Calculations on RuCrAs2 in Pmc2_1, #26 (on the lattice of RuCrP2) with PBEsol yield a calculated electronic band gap of 0.0 eV.
Calculations on CAuClSe in Cmcm, #63 (-0.5% biaxial strain in the (010) plane) with SevenNet-0+D3(BJ) (machine-learned potential) (remark: doubtful: it relaxed to a cell whose proportions differ from the given one's by over 8%) yield a V/N of 32 A^3/atom.
With r2SCAN, we obtain for TaNb3As2P2 in C2 (+4.5% biaxial strain in the (001) plane) a calculated electronic band gap of 0.0 eV.
Calculations on Zr4C in Pm-3m, #221 with PBEsol yield a minimum optical phonon frequency ω_min at the Γ point (imaginary modes negative) of 142.4 cm^-1.
With MACE-MPA-0 (machine-learned potential), we obtain for CoPt5 in C2/m, #12 (at 16 GPa) a K0 of 330 GPa.
Calculations on MoRuSi in P-6m2 with PBEsol (remark: without LO-TO splitting) yield a maximum zone-center phonon frequency (no LO-TO splitting) of 403 cm^-1.
With PBEsol, we obtain for SnReF6 in R-3, #148 an electron band mass of 1.91 m_e.
Calculations on C6H8N2O2 in P2_1/c, #14 (at 1.5 GPa) with HSE12s yield a calculated minimum direct energy gap of 3.285 eV.